Computed values

orthorhombic Si11C (Pmm2), point defect V_Si⁰ (site 7 of 7), Si-rich limit, 48-atom supercell by MS1 (remark: doubtful: it includes the strain energy of another functional's geometry) => formation energy 1.86 eV